Computed values

According to LAK on r2SCAN geometries, a Zn atom (neighbours O at 1.96, 2.02 and 2.03 Å; H at 1.61 Å; nearest metal Zn at 2.65 Å; 1.61 Å from the defect) at an O vacancy holding one H (charge -1; as H on metal; the missing O was bonded to 2 In, 1 Ga and 1 Zn; nearest metals In at 1.3 Å, In at 2.1 Å, Ga at 2.3 Å, Zn at 2.7 Å and Ga at 3.4 Å) in a-InGaZnO₄ (cooling rate 3 K/ps) (remark: such values missed their lab check; a learned potential made the glass; metals trap two of the electrons, and in HSE06 such forms are almost never as stable as charge +1) has a quadrupole coupling C_Q of ⁶⁷Zn of -14.7 MHz and a field-gradient asymmetry η of 0.24. At the r2SCAN level, a Zn atom (bonded to 5 O; 4.00 Å from the defect) at an O vacancy holding one H (charge -1; as H on metal; the missing O was bonded to 4 Zn; nearest metals Zn at 1.9 Å, Zn at 2.1 Å, Zn at 2.1 Å, Zn at 2.8 Å and Zn at 3.0 Å) in non-crystalline In–Ga–Zn oxide with [In]:[Ga]:[Zn] = 1:1:4 (remark: such values missed their lab check; a learned potential made the glass; it may ionize in a larger cell; metals trap two of the electrons, and in HSE06 such forms are almost never as stable as charge +1) shows a quadrupole coupling C_Q of ⁶⁷Zn of -19.5 MHz and a field-gradient asymmetry η of 0.57.